{"compound": "ZrNbN2", "space_group": "Pmm2, No. 25", "method": "PBEsol", "density of states within about 0.2 eV of the Fermi energy [states/eV per atom]": 0.523, "average Fermi velocity [10⁵ m/s]": 3.359}